DFT results

Task: estimate the HSE06 hybrid DFT result for the C_Si-C_Si associate in beta-silicon carbide (3C polytype, charge +1, spin 1/2, about Cs symmetry, nucleus: C with 1 C at 1.53 Å and 3 Si at 1.96 to 1.97 Å, 3.15 Å from the atom with the most spin, mean of 2 alike).
Answer: principal ¹³C hyperfine coupling constant of smallest magnitude 3.82 MHz, principal ¹³C hyperfine coupling constant of intermediate magnitude 4.05 MHz, principal ¹³C hyperfine coupling constant of largest magnitude 12.4 MHz and part of the ¹³C hyperfine constant a_iso due to core-electron spin polarization -2.78 MHz

Q: What does r2SCAN meta-GGA give for an O atom (bonded to 1 In and 3 Ga; 2.41 Å from the defect) at interstitial H (charge -1; as H on metal; nearest metals Ga at 1.6 Å, Ga at 1.6 Å, Ga at 2.5 Å, Ga at 3.1 Å and Ga at 3.3 Å) in amorphous mixed oxide of indium, gallium and zinc in the atomic proportions 1:4:1 (remark: not checked against measurements; a learned potential made the glass; usually not the lowest form at this charge; includes a lasting rearrangement of the glass; without the cell's charged background, about 0.2 eV higher per unit of positive charge; with the core hole its sign may differ)?
A: The initial-state O 1s core-level shift (CLS) from the mean O binding energy in the defect-free film is 0.48 eV and the initial-state contribution to the O 1s binding energy shift, referenced to the same atom with no defect present is -0.08 eV.

Q: What does harmonic transition-state theory on r²SCAN+rVV10//rev-vdW-DF2 give for the elementary step Al(C2H5)3* → Al(C2H5)2* + C2H5* on RhAl(110) (Al/Rh termination) precovered with 9.9 F per nm² (1.01 nm² cell) (remark: the same calculation in rev-vdW-DF2 missed its lab check on clean surfaces' barriers; the layer has a lower arrangement that the search missed; the surface itself rearranges; counts from the reactant's rearranged layer; the top may be too high, as its layer is in a higher form than the reactant's; the search may have missed a lower arrangement of the layer; may include a further rebuilding of the surface; any barrier to entering the layer is left out; may be too fast, as any rise to the separated fragments isn't counted)?
A: The log10(sr) at 300 °C, with sr the reactive sticking coefficient without blocking by the layer is 0.0.

Task: estimate the rev-vdW-DF2 result for H atom adsorbed on Ir(211) at a CH3 precoverage of 8.2 nm⁻² (1.09 nm² cell) (remark: this method missed its lab check on clean surfaces).
Answer: reaction energy of formation from gaseous H2 -0.42 eV and ΔE_ads relative to the clean surface (positive = weaker adsorption) 0.35 eV